Calculated properties

detailed balance with unit sticking on r2SCAN+rVV10//rev-vdW-DF2 gives AlH2(N,N'-dimethylacetamidinate) adsorbed on Cu(111) (Me-amd: N,N'-dimethylacetamidinate) (remark: the same calculation in rev-vdW-DF2 missed its lab check on binding energies; some starts fell apart, so it may be short-lived) a log10 of the desorption rate constant in s⁻¹ (200 °C) of 1.9, a log10 of the desorption rate constant in s⁻¹ (300 °C) of 4.9 and a log10 of the desorption rate constant in s⁻¹ (400 °C) of 7.0.
r2SCAN+rVV10//rev-vdW-DF2 predicts that the reaction CH3CH2OH* + Cl* → CH3CH2O* + HCl* on Ru(0001) precovered with 5.9 Cl per nm² (1.02 nm² cell) (remark: the same calculation in rev-vdW-DF2 missed its lab check on clean surfaces' barriers) has an activation barrier from the separately adsorbed reactants of 1.80 eV, a reverse activation barrier from the separately adsorbed products of 0.76 eV and an energy of the transition state less that on the clean surface, both relative to the gas of 0.48 eV.
HSE06 ΔSCF on r2SCAN+rVV10 geometries gives a surface O atom (bonded to Si, and to Mo of the adsorbate; 0.4 Å below the adsorbate-free surface's top heavy atom) beside the adsorbed product of the step O-H* + Mo(NMe2)4 → O-Mo(NMe2)3* + HNMe2 on α-cristobalite SiO2(101) surface with 4.9 single silanol groups per nm² (at a coverage of 0.61/nm²) (remark: its lab check passed, but had no case like this; the product may have lower forms) a core-level O 1s binding energy (from the vacuum level of the adsorbate-free surface, calibrated to one measured line) of 536.42 eV and a core-level O 1s binding-energy shift (relative to the substrate's own line) of -1.53 eV.
DD-RSH-CAM predicts that Re on Al's site in InAlP2 (space group P-4m2) has a lowest stable charge of -1 e.
transition-state theory with Eckart tunneling on PW6B95-D3(BJ)//ωB97X-D3(BJ) predicts that the oxidative addition Ru(CH2CHCHCH2)(CO)2(g) + H2O(g) → RuH(CH2CHCHCH2)(OH)(CO)2(g) (remark: the same calculation in ωB97M-V missed its lab check on rates; part of the path wasn't followed, so the barrier may be higher; may be far slower at low pressure) has a log10 of the rate constant in cm³ molecule⁻¹ s⁻¹ (100 °C, high-pressure limit) of -28.8, a log10 of the rate constant in cm³ molecule⁻¹ s⁻¹ (200 °C, high-pressure limit) of -25.7, a log10 of the rate constant in cm³ molecule⁻¹ s⁻¹ (300 °C, high-pressure limit) of -23.6 and a log10 of the rate constant in cm³ molecule⁻¹ s⁻¹ (400 °C, high-pressure limit) of -22.0.
harmonic transition-state theory on r2SCAN+rVV10//rev-vdW-DF2 predicts that the reaction Mo((CH3)3CN)2(N(CH3)2)2* → Mo((CH3)3CN)2(CH3NCH2)(N(CH3)2)* + H* on Si-terminated tetragonal MoSi2(112) precovered with 19.4 Mo per nm² (lateral cell area: 1.65 nm²) (remark: the same calculation in rev-vdW-DF2 missed its lab check on clean surfaces' barriers; an adsorbed state may be short-lived; only an estimate, as no saddle converged; may be too fast, as any rise to the separated fragments isn't counted) has a log10 of the forward rate constant in s⁻¹ (200 °C) of 11.4, a log10 of the forward rate constant in s⁻¹ (300 °C) of 11.7 and a log10 of the forward rate constant in s⁻¹ (400 °C) of 12.0.
optB88-vdW//rev-vdW-DF2 predicts that the dissociation of adsorbed NH3 into adsorbed NH2 and H on PF3-precovered Rh(111) (3.0 PF3 per nm²) (lateral cell area: 1.01 nm²) (remark: the same calculation in rev-vdW-DF2 missed its lab check on clean surfaces' barriers; any barrier to entering the layer is left out) has an energy of the transition state relative to the gas-phase reactant of 0.18 eV.
r2SCAN-D4//ωB97X-D3(BJ) gives the reactant complex (RC) of the protolysis TaFI4(g) + HF(g) → TaF2I3(g) + HI(g) (S = 0) (remark: not checked against measurements) an enthalpy at 298 K relative to the separated reactants of -25.1 kJ/mol.
r2SCAN+rVV10 gives a single Ni adatom on monolayer h-BN a distance to the nearest N atom (at its lowest site) of 1.86 Å, a height above the clean surface's outermost atom (at its lowest site) of 1.87 Å, a Bader charge (at its lowest site) of 0.15 e and a magnitude of its Hirshfeld spin moment (at its lowest site) of 0.08 μB.
RPBE+D4 predicts that interfacial Ti in a coherent heterostructure of Cu(111) and two h-BN layers (one impurity atom per 0.66 nm², near-coincidence match of 1:1 surface cells, in-plane rotation 0°, misfit accommodated by straining BN 0.7% and 0.7%) (remark: the same calculation in r2SCAN missed its lab check; an idealized interface, with no sites tried inside the BN; its dispersion energy is unsure; its electronic state is unsure; includes a transfer of charge that parted faces wouldn't have) has a Rice-Wang change in the work of separation per solute atom (negative if embrittling) (solute on the BN fracture surface) of 3.38 eV.
RPBE//rev-vdW-DF2 predicts that the reaction AlH3(N(CH3)3)* → AlH2(N(CH3)3)* + H* on Al-terminated Al3Ti(110) precovered with 7.1 CH3 per nm² (1.4 nm² cell) (remark: an adsorbed state may be short-lived; the layer has a lower arrangement that the search missed; the layer rearranges into a higher form than its reference, and a lower one may exist; the search may have missed a lower arrangement of the layer; the layer is metastable; the reactant is unbound in this method, so this means little) has an activation barrier from the adsorbed reactant of 0.29 eV.
LAK ΔSCF on r2SCAN geometries gives a Ga atom (neighbours O at 1.89, 1.95, 1.99 and 2.00 Å; H at 1.61 Å; nearest metal Zn at 3.04 Å; 1.61 Å from the defect) at interstitial H (charge -1; as H on metal; nearest metals Ga at 1.6 Å, Ga at 2.7 Å, Zn at 2.7 Å, Zn at 3.0 Å and Zn at 3.3 Å) in amorphous oxide with a metal composition of In:Ga:Zn = 1:2:1 (remark: not checked against measurements; a learned potential made the glass; usually not the lowest form at this charge; without the cell's charged background, about 0.2 eV higher per unit of positive charge) a core-level Ga 2p binding-energy shift (relative to its element's mean in the defect-free film) of -0.72 eV.
transition-state theory on r2SCAN+rVV10 gives the reaction SiHCl2* → SiHCl* + Cl* (decomposition of an adsorbed fragment; the group's Cl moves to a surface Ge atom that is three or more bonds from its site, and its Si atom bonds to a surface Ge atom that is two bonds from its site) at the two atoms of one dimer (Ge-SiHCl2 and Ge-H) on otherwise clean Ge(001)-(2×1) surface (lateral cell area of 2.56 nm²) (remark: this method missed its lab check on barriers; a state with two lone dangling bonds may have a lower, spin-polarized form; the reference surface relaxed to a lower form) a log10 of the rate constant of crossing the barrier in s⁻¹ (300 °C) of 2.3, a log10 of the rate constant of crossing the barrier in s⁻¹ (400 °C) of 3.9 and a log10 of the rate constant of crossing the barrier in s⁻¹ (500 °C) of 5.1.
GGA-PBEsol predicts that Mg/V co-substituted wurtzite AlN with cation-site fractions of 25% Mg and 12.5% V (cell relaxed to zero stress, single Al30Mg12V6N48 SQS, lowest-energy polarization inversion path found with no imposed uniformity, 48 f.u.) (remark: not checked against measurements) has a switching barrier of 65.2 meV per formula unit.
HSE06 on r2SCAN geometries predicts that a Zn atom (neighbours O at 1.94, 1.96, 2.03 and 2.08 Å; nearest metal Zn at 2.90 Å; 4.67 Å from the defect) at an O vacancy holding one H (charge 0; as H on metal; the missing O was bonded to 3 In and 1 Zn; nearest metals Zn at 2.3 Å, In at 2.3 Å, In at 2.3 Å, In at 2.6 Å and In at 3.0 Å) in amorphous oxide with a metal composition of In:Ga:Zn = 1:3:6 (remark: a learned potential made the glass; it may ionize in a larger cell; this form is never the stable one in HSE06) has a net s spin on the atom (in its PAW sphere) of 0.010 electrons, a net p spin on the atom (in its PAW sphere) of 0.005 electrons and a net d spin on the atom (in its PAW sphere) of 0.001 electrons.
DD-r2SCAN gives vanadium on the hafnium site in hafnon (hafnium(IV) silicate) (global-minimum configuration found for each charge state) (remark: the supercell may bias an open shell's anisotropy; not checked against measurements) a slope of the formation energy with tensile biaxial strain in the (001) plane (charge -1, Fermi level at the valence band top) of 78 meV/%, a slope of the formation energy with tensile strain under uniaxial stress along [100] (charge -1, Fermi level at the valence band top, minimum over orientations) of 15 meV/% and a slope of the formation energy with tensile strain under uniaxial stress along [100] (charge -1, Fermi level at the valence band top, maximum over orientations) of 59 meV/%.
RPBE on r2SCAN geometries gives vacancy-mediated platinum diffusion in hexagonal niobium(III) nitride (NbN) (space group No. 187) (on the Nb sublattice, in a pair with one Nb vacancy) (remark: the same calculation in r2SCAN missed its lab check) an activation energy of diffusion at a fixed vacancy concentration of 2.03 eV.
r2SCAN+rVV10 on rescaled r2SCAN geometries predicts that C bound to the N vacancy in cubic titanium(III) nitride (TiN) (space group No. 225) (remark: not checked against measurements) has a log10 of the vacancies per host atom needed to trap half of the C (100 °C) of -97.3, a log10 of the vacancies per host atom needed to trap half of the C (400 °C) of -53.6 and a log10 of the vacancies per host atom needed to trap half of the C (800 °C) of -33.3.
r2SCAN+rVV10 with HSE06 band edges predicts that interstitial zinc in cubic cadmium(II) telluride (each chemical potential set to the energy per atom of the pure element) (remark: a lower state may be missing; not checked against measurements) has a formation energy with Fermi level in mid gap of 1.02 eV and a most stable charge with Fermi level in mid gap of 2 e.
r²SCAN gives ordered Ge-for-Ga substitution (1 per 8 Ga sites) in gallium mononitride (GaN) (space group No. 186) (wurtzite-type, uncharged Ga7GeN8 cell in space group P3m1, [0001] tensile loading with all other stresses relaxed to zero) (remark: run without spin, though a magnetic state lies lower at the highest stress) a distance between the Ge-N neighbours that the load stretches most (at 15% tensile strain) of 2.674 Å.
r2SCAN ΔSCF gives an In atom (neighbours O at 2.03, 2.06, 2.12, 2.23 and 2.40 Å; nearest metal In at 3.27 Å; 2.74 Å from the defect) at interstitial H (charge +1; as a hydroxyl; nearest metals In at 2.5 Å, In at 2.6 Å, In at 2.7 Å, In at 2.8 Å and In at 3.2 Å) in amorphous In-Zn oxide (In:Zn = 5:1) (remark: not checked against measurements; a learned potential made the glass; without the cell's charged background, about 0.2 eV higher per unit of positive charge) a core-level In 3d binding-energy shift (relative to its element's mean in the defect-free film) of 0.40 eV.
PBEsol ΔSCF on r2SCAN geometries gives a Hf atom (bonded to 6 O at 2.05 to 2.18 Å and 1 H at 2.21 Å; bonded to the added H; 2.8 Å into the monoclinic HfO2(010) from the electrode's outer plane) at H on O's site (1.8 Å into the monoclinic HfO2(010) from the electrode's outer plane) in a stack of W(110)/monoclinic HfO2(010)/W(110) with an excess of 5.6 O atoms nm⁻² (remark: atoms' shifts narrowly missed their lab check; one small model of the interface; includes a wider rearrangement of the stack; a final state screened by an electron from the metal, up to 1 eV under the poorly screened one; the oxide's binding energies are probably too high) a difference of the Hf 4f binding energy from that of gaseous HfF4 (the solid's counted from the Fermi level, and the gas's from the vacuum level) of -9.01 eV.
RPBE//rev-vdW-DF2 gives CHCCHCHCO(ads) → CHCHCCH(ads) + CO(ads) on Ir(100) an activation barrier from the adsorbed reactant of 0.34 eV.
r2SCAN ΔSCF gives tellurium on the phosphorus site neighboring a gallium vacancy defect in zincblende gallium monophosphide (space group No. 216) (charge -2, atom: Ga with 3 P at 2.35 to 2.36 Å and 1 Te at 2.61 Å, 2.6 Å from the defect) (remark: such values missed their lab check, which had only other elements; one k-point can split like atoms by about 0.3 eV) a core-level Ga 2p binding-energy shift (relative to the perfect crystal) of -0.46 eV, an initial-state part of the Ga 2p shift (relative to the perfect crystal) of -0.40 eV and a final-state (screening) part of the Ga 2p shift (relative to the perfect crystal) of -0.06 eV.